First-principles data

1. Ga2Mg3Se6 [R3]: r2SCAN lattice thermal conductivity along a at 300 K by the Boltzmann equation in r2SCAN 4.38 W/(m K), lattice thermal conductivity along b at 300 K by the Boltzmann equation in r2SCAN 4.38 W/(m K), lattice thermal conductivity along c at 300 K by the Boltzmann equation in r2SCAN 4.64 W/(m K), free path beyond which half of the heat is carried at 300 K by the Boltzmann equation in r2SCAN 88.4 nm, mean lattice thermal conductivity with one isotope of each element at 300 K by the Boltzmann equation in r2SCAN 4.54 W/(m K), share of the heat-carrying phonons' scattering that is by four-phonon collisions at 300 K by the Boltzmann equation in r2SCAN 8.3 %
2. lithium tellurate (Li2TeO4) [P4122]: r2SCAN lattice thermal conductivity along a at 300 K by the Boltzmann equation in r2SCAN 4.17 W/(m K), lattice thermal conductivity along b at 300 K by the Boltzmann equation in r2SCAN 4.17 W/(m K), lattice thermal conductivity along c at 300 K by the Boltzmann equation in r2SCAN 3.98 W/(m K), free path beyond which half of the heat is carried at 300 K by the Boltzmann equation in r2SCAN 44.6 nm, mean lattice thermal conductivity with one isotope of each element at 300 K by the Boltzmann equation in r2SCAN 4.15 W/(m K), share of the heat-carrying phonons' scattering that is by four-phonon collisions at 300 K by the Boltzmann equation in r2SCAN 6.3 %
3. ordered GeTe0.75Se0.25 [R3m]: r2SCAN+rVV10 lattice thermal conductivity along a at 300 K by the Boltzmann equation in r2SCAN 2.52 W/(m K), lattice thermal conductivity along b at 300 K by the Boltzmann equation in r2SCAN 2.52 W/(m K), lattice thermal conductivity along c at 300 K by the Boltzmann equation in r2SCAN 1.97 W/(m K), free path beyond which half of the heat is carried at 300 K by the Boltzmann equation in r2SCAN 8.8 nm, mean lattice thermal conductivity with one isotope of each element at 300 K by the Boltzmann equation in r2SCAN 2.38 W/(m K), share of the heat-carrying phonons' scattering that is by four-phonon collisions at 300 K by the Boltzmann equation in r2SCAN 11.0 %
4. HgIn4P4S [R3m]: r2SCAN lattice thermal conductivity along a at 300 K by the Boltzmann equation in r2SCAN 6.27 W/(m K), lattice thermal conductivity along b at 300 K by the Boltzmann equation in r2SCAN 6.27 W/(m K), lattice thermal conductivity along c at 300 K by the Boltzmann equation in r2SCAN 1.49 W/(m K), free path beyond which half of the heat is carried at 300 K by the Boltzmann equation in r2SCAN 29.0 nm, mean lattice thermal conductivity with one isotope of each element at 300 K by the Boltzmann equation in r2SCAN 4.69 W/(m K), share of the heat-carrying phonons' scattering that is by four-phonon collisions at 300 K by the Boltzmann equation in r2SCAN 23.8 %
5. alpha-gallium(III) nitride: r2SCAN lattice thermal conductivity along a at 300 K by the Boltzmann equation in r2SCAN 229.96 W/(m K), lattice thermal conductivity along b at 300 K by the Boltzmann equation in r2SCAN 229.96 W/(m K), lattice thermal conductivity along c at 300 K by the Boltzmann equation in r2SCAN 231.70 W/(m K), free path beyond which half of the heat is carried at 300 K by the Boltzmann equation in r2SCAN 357.5 nm, mean lattice thermal conductivity with one isotope of each element at 300 K by the Boltzmann equation in r2SCAN 314.72 W/(m K), share of the heat-carrying phonons' scattering that is by four-phonon collisions at 300 K by the Boltzmann equation in r2SCAN 5.7 % [experiment: thermal conductivity = 2 W/(cm K) (single crystal, 1e+18 carriers per cm³, in the basal plane, 298 K, n-type, laser flash), thermal conductivity = 225 W/(m K) (wurtzite, along c, low defect density, natural isotopes)]
6. AgZn2BO4 [I-42m]: r2SCAN lattice thermal conductivity along a at 300 K by the Boltzmann equation in r2SCAN 7.25 W/(m K), lattice thermal conductivity along b at 300 K by the Boltzmann equation in r2SCAN 7.25 W/(m K), lattice thermal conductivity along c at 300 K by the Boltzmann equation in r2SCAN 5.29 W/(m K), free path beyond which half of the heat is carried at 300 K by the Boltzmann equation in r2SCAN 38.9 nm, mean lattice thermal conductivity with one isotope of each element at 300 K by the Boltzmann equation in r2SCAN 6.76 W/(m K), share of the heat-carrying phonons' scattering that is by four-phonon collisions at 300 K by the Boltzmann equation in r2SCAN 13.7 %
7. Ruddlesden-Popper Ba2SnO4 [I4/mmm]: r2SCAN lattice thermal conductivity along a at 300 K by the Boltzmann equation in r2SCAN 6.64 W/(m K), lattice thermal conductivity along b at 300 K by the Boltzmann equation in r2SCAN 6.64 W/(m K), lattice thermal conductivity along c at 300 K by the Boltzmann equation in r2SCAN 4.99 W/(m K), free path beyond which half of the heat is carried at 300 K by the Boltzmann equation in r2SCAN 42.7 nm, mean lattice thermal conductivity with one isotope of each element at 300 K by the Boltzmann equation in r2SCAN 6.12 W/(m K), share of the heat-carrying phonons' scattering that is by four-phonon collisions at 300 K by the Boltzmann equation in r2SCAN 8.6 %
8. In3AgAs2Se2 [P-4m2]: r2SCAN (remark: without scattering by electrons) lattice thermal conductivity along a at 300 K by the Boltzmann equation in r2SCAN 2.59 W/(m K), lattice thermal conductivity along b at 300 K by the Boltzmann equation in r2SCAN 2.59 W/(m K), lattice thermal conductivity along c at 300 K by the Boltzmann equation in r2SCAN 1.20 W/(m K), mean lattice thermal conductivity with one isotope of each element at 300 K by the Boltzmann equation in r2SCAN 2.13 W/(m K), lattice thermal conductivity in its best direction at 300 K by the Boltzmann equation in r2SCAN 2.59 W/(m K)
9. Mg3SeS2 [Cc]: r2SCAN lattice thermal conductivity along a at 300 K by the Boltzmann equation in r2SCAN 14.30 W/(m K), lattice thermal conductivity along b at 300 K by the Boltzmann equation in r2SCAN 12.12 W/(m K), lattice thermal conductivity along c at 300 K by the Boltzmann equation in r2SCAN 14.34 W/(m K), free path beyond which half of the heat is carried at 300 K by the Boltzmann equation in r2SCAN 105.2 nm, mean lattice thermal conductivity with one isotope of each element at 300 K by the Boltzmann equation in r2SCAN 14.10 W/(m K), share of the heat-carrying phonons' scattering that is by four-phonon collisions at 300 K by the Boltzmann equation in r2SCAN 8.3 %
10. rock-salt CaS [Fm-3m]: r2SCAN lattice thermal conductivity along a at 300 K by the Boltzmann equation in r2SCAN 27.03 W/(m K), lattice thermal conductivity along b at 300 K by the Boltzmann equation in r2SCAN 27.03 W/(m K), lattice thermal conductivity along c at 300 K by the Boltzmann equation in r2SCAN 27.03 W/(m K), free path beyond which half of the heat is carried at 300 K by the Boltzmann equation in r2SCAN 41.6 nm, mean lattice thermal conductivity with one isotope of each element at 300 K by the Boltzmann equation in r2SCAN 29.23 W/(m K), share of the heat-carrying phonons' scattering that is by four-phonon collisions at 300 K by the Boltzmann equation in r2SCAN 17.4 %
11. TiCa4N4 [P-1]: r2SCAN lattice thermal conductivity along a at 300 K by the Boltzmann equation in r2SCAN 4.95 W/(m K), lattice thermal conductivity along b at 300 K by the Boltzmann equation in r2SCAN 4.53 W/(m K), lattice thermal conductivity along c at 300 K by the Boltzmann equation in r2SCAN 4.43 W/(m K), free path beyond which half of the heat is carried at 300 K by the Boltzmann equation in r2SCAN 27.3 nm, mean lattice thermal conductivity with one isotope of each element at 300 K by the Boltzmann equation in r2SCAN 4.77 W/(m K), share of the heat-carrying phonons' scattering that is by four-phonon collisions at 300 K by the Boltzmann equation in r2SCAN 6.7 %
12. half-Heusler SnPtTi: r2SCAN lattice thermal conductivity along a at 300 K by the Boltzmann equation in r2SCAN 18.57 W/(m K), lattice thermal conductivity along b at 300 K by the Boltzmann equation in r2SCAN 18.57 W/(m K), lattice thermal conductivity along c at 300 K by the Boltzmann equation in r2SCAN 18.57 W/(m K), free path beyond which half of the heat is carried at 300 K by the Boltzmann equation in r2SCAN 143.8 nm, mean lattice thermal conductivity with one isotope of each element at 300 K by the Boltzmann equation in r2SCAN 19.06 W/(m K), share of the heat-carrying phonons' scattering that is by four-phonon collisions in r2SCAN at 300 K 4.5 %
13. Ga3SiCN3 [Pm]: r2SCAN lattice thermal conductivity along a at 300 K by the Boltzmann equation in r2SCAN 121.74 W/(m K), lattice thermal conductivity along b at 300 K by the Boltzmann equation in r2SCAN 152.75 W/(m K), lattice thermal conductivity along c at 300 K by the Boltzmann equation in r2SCAN 125.27 W/(m K), free path beyond which half of the heat is carried at 300 K by the Boltzmann equation in r2SCAN 810.0 nm, mean lattice thermal conductivity with one isotope of each element at 300 K by the Boltzmann equation in r2SCAN 142.80 W/(m K), share of the heat-carrying phonons' scattering that is by four-phonon collisions at 300 K by the Boltzmann equation in r2SCAN 2.8 %
14. ZnCa2N2 [I4/mmm]: r2SCAN lattice thermal conductivity along a at 300 K by the Boltzmann equation in r2SCAN 10.66 W/(m K), lattice thermal conductivity along b at 300 K by the Boltzmann equation in r2SCAN 10.66 W/(m K), lattice thermal conductivity along c at 300 K by the Boltzmann equation in r2SCAN 14.93 W/(m K), free path beyond which half of the heat is carried at 300 K by the Boltzmann equation in r2SCAN 28.5 nm, mean lattice thermal conductivity with one isotope of each element at 300 K by the Boltzmann equation in r2SCAN 12.94 W/(m K), share of the heat-carrying phonons' scattering that is by four-phonon collisions at 300 K by the Boltzmann equation in r2SCAN 6.0 %
15. GeSeS [P21/c]: r2SCAN+D4 lattice thermal conductivity along a at 300 K by the Boltzmann equation in r2SCAN 0.76 W/(m K), lattice thermal conductivity along b at 300 K by the Boltzmann equation in r2SCAN 1.50 W/(m K), lattice thermal conductivity along c at 300 K by the Boltzmann equation in r2SCAN 3.17 W/(m K), share of the heat-carrying phonons' scattering that is by four-phonon collisions at 300 K by the Boltzmann equation in r2SCAN 16.6 %, free path beyond which half of the heat is carried at 300 K by the Boltzmann equation in r2SCAN 16.1 nm, mean lattice thermal conductivity with one isotope of each element at 300 K by the Boltzmann equation in r2SCAN 1.79 W/(m K)
16. ZnSb4O9 [P2/c]: r2SCAN lattice thermal conductivity along a at 300 K by the Boltzmann equation in r2SCAN 2.95 W/(m K), lattice thermal conductivity along b at 300 K by the Boltzmann equation in r2SCAN 3.28 W/(m K), lattice thermal conductivity along c at 300 K by the Boltzmann equation in r2SCAN 4.33 W/(m K), free path beyond which half of the heat is carried at 300 K by the Boltzmann equation in r2SCAN 48.2 nm, mean lattice thermal conductivity with one isotope of each element at 300 K by the Boltzmann equation in r2SCAN 3.49 W/(m K), share of the heat-carrying phonons' scattering that is by four-phonon collisions at 300 K by the Boltzmann equation in r2SCAN 8.2 %